Crystal, System, Method, Remark, net Bader charge of the arsenic atom under attack [e], Partial charge (Bader) on the leaving Se [e], Atoms-in-molecules (AIM) net charge of the molecule's chlorine [e], Atoms-in-molecules (AIM) net charge of the transferred hydrogen [e]
glassy As2Se3, "reaction As-Se + HCl → As-Cl + H-Se of one molecule with one As-Se bond, at one 2.4 Å bond picked as typical, with the attacked As bonded to 3 Se, and the leaving Se to 1 Se and 1 As at an angle of 97° to the bond, at the transition state", r²SCAN+rVV10, a learned potential made the glass; other bonds change too; the highest of 2 saddles, 0.51, 0.05, -0.61, -0.02